First-principles data

DFT (r2SCAN) gives a dilute Ge impurity in V₄AlC₃ MAX phase a heat of solution of Ge on C's site of 3.94 eV, a heat of solution of Ge on C's site at saturation of 3.94 eV and a change of volume by one atom of Ge on C's site of 11.9 Å³.
DFT (r2SCAN) gives a dilute Ge impurity in Hf₂TiC₃ (No. 164) a heat of solution of Ge on C's site of 1.93 eV, a heat of solution of Ge on C's site at saturation of 2.71 eV and a change of volume by one atom of Ge on C's site of 12.7 Å³.